Simulation summary

r2SCAN+rVV10 run on Si(100)-(2×1):Cl (one Cl on each dimer atom) with 0.8 Cl per nm² replaced by F, cell area 1.18 nm² (remark: from a provisional projection) finished: mean ICOHP of the intact back bonds to Si before the modification (surface Si bonded to 1 F of the added atoms) = -5.29 eV, mean ICOHP of the intact back bonds to Si after the modification (surface Si bonded to 1 F of the added atoms) = -5.44 eV
r2SCAN+rVV10 run on rearranged NH2/NH-terminated amorphous Si3N4 after adsorption of 6.9 HCl/nm², cell area 1.16 nm² (remark: a rebuilt layer, which a real surface needn't reach; from a provisional projection; one patch of a glass that a learned potential made) finished: mean ICOHP of the intact back bonds to Si before the modification (surface N bonded to 2 H of the added atoms) = -7.53 eV, mean ICOHP of the intact back bonds to Si after the modification (surface N bonded to 2 H of the added atoms) = -6.26 eV